First-principles data

* a-Ga-Zn-O (cation ratio Ga:Zn = 1:1), O atom (bonded to 2 Ga and 1 Zn; 3.60 Å from the defect) at interstitial H (charge -1; as a hydroxyl; nearest metals Zn at 2.4 Å, Zn at 2.5 Å, Ga at 2.6 Å, Ga at 2.8 Å and Zn at 3.0 Å): DFT (r2SCAN) (remark: such values missed their lab check; a learned potential made the glass; metals trap two of the electrons; includes a lasting rearrangement of the glass) ¹⁷O quadrupolar coupling constant C_Q -4.25 MHz, EFG asymmetry parameter η 0.87
* a-In-Ga-O (cation ratio In:Ga = 1:5), O atom (bonded to 3 Ga; 3.84 Å from the defect) at an O vacancy holding one H (charge -1; as H on metal; the missing O was bonded to 1 In and 2 Ga; nearest metals Ga at 1.6 Å, In at 1.7 Å, Ga at 2.2 Å, Ga at 3.3 Å and In at 3.4 Å): LAK on r²SCAN geometries (remark: such values missed their lab check; a learned potential made the glass; metals trap two of the electrons, and in HSE06 such forms are almost never as stable as charge +1; includes a lasting rearrangement of the glass) ¹⁷O quadrupolar coupling constant C_Q 6.13 MHz